Formula & System & Theory & Remark & Result \\
\hline
bare m-HfO2(-111) surface & O atom (bonded to C; one of 3 alike) of intact adsorbed dicobalt hexacarbonyl tert-butylacetylene, surface concentration Γ = 0.76 nm⁻² & r²SCAN+rVV10 & at best metastable, as a reacted form is lower & bonded O–C distance 1.16 angstrom; vertical distance above the highest heavy atom of the adsorbate-free surface 1.7 angstrom \\
amorphous indium gallium oxide with an atomic In:Ga ratio of 1:5 & O atom (neighbours Ga at 1.87 Å (which has 4 O), Ga at 1.90 Å (5 O), Ga at 2.15 Å (3 O); 3.08 Å from the defect) at an O vacancy holding one H (charge -1; as H on metal; the missing O was bonded to 3 Ga; nearest metals Ga at 1.8 Å, Ga at 1.8 Å, Ga at 2.0 Å, Ga at 3.3 Å and Ga at 3.6 Å) & r2SCAN & not checked against measurements; a learned potential made the glass; metals trap two of the electrons, and in HSE06 such forms are almost never as stable as charge +1; without the cell's charged background, about 0.2 eV higher per unit of positive charge; with the core hole its sign may differ & O 1s binding energy shift in the initial-state approximation, relative to the O mean in the pristine film 0.17 eV; initial-state contribution to the O 1s binding energy shift, referenced to the same atom with no defect present -0.43 eV \\
β-phase Si3N4(0001) with surface densities of 6.0 nm⁻² for fluorine and 6.0 nm⁻² for NH & etch step (*N)SiF3 + Cl(g) → *N• + SiClF3(g) (Cl• breaking the last Si-N back bond, from the Si side; once the site has reacted with 2 HF), 1.50 nm² supercell & HSE06-D3(BJ)//r²SCAN+rVV10 with a ωB97M-V cluster correction & not checked against measurements; without the halogen atom's spin-orbit coupling & net reaction energy including product desorption, relative to the separated reactants 0.30 eV; reaction energy from the separated reactants to the adsorbed products, before desorption -0.10 eV \\
a 6-atom Ta cluster on bare rutile TiO2(110) & lowest flat-lying form & r²SCAN+rVV10 & depends on the slab's thickness & r_min(Ta-Ta) within the cluster 2.52 angstrom; shortest interatomic distance to O in the surface 2.00 angstrom; cluster net charge from Bader analysis 4.80 e; Σm_Hirshfeld over the cluster atoms (spin only) 2.9 μ_B; adhesion energy of the cluster to the support, without cluster relaxation energy (positive = attractive) 18.03 eV \\